Calculated properties

In3GaSbAs3 (Pm)
functional: PET-MAD-S 1.6 (machine-learned potential)
remark: doubtful: the cell and its end members may not have kept one structure
energy of mixing from In3GaAs4 and In3GaSb4 in the Amm2 structure: 23.56 meV/atom